According to DFT (r2SCAN), the 193Ir Mössbauer spectrum of C14 Ir$_2$Mg has a mean isomer shift against Ir metal of 1.00 mm/s.